Simulation summary

| Compound | Symmetry | Functional | Energy of formation [eV/atom] |
|---|---|---|---|
| SiV₆W | Pm-3 | r²SCAN | -0.23 |
| PbCH5SBr3 | Pm | r²SCAN | -0.46 |
| CoLaY₃ | C2/m | r²SCAN | -0.03 |
| CsInSb | C2/m | r2SCAN+rVV10 | -0.55 |
| AgPd₆Rh | P4/mmm | r²SCAN | 0.02 |
| CoH₆La | R-3m | r²SCAN | -0.47 |
| GeLa₃Te₂ | Immm | r2SCAN+rVV10 | -1.64 |
| Rb3Pb2NiF9 | P-3m1 | r2SCAN+U | -2.66 |
| Na₄Sc₃Te₈V | R-3m | r2SCAN+rVV10 | -1.24 |
| AgBr₅Na₄ | Immm | r2SCAN+rVV10 | -1.52 |
| Nb2Ni | I4/mcm | r²SCAN | -0.17 |
| AsGe₂S₃Sc₆ | C2/m | r²SCAN | -1.65 |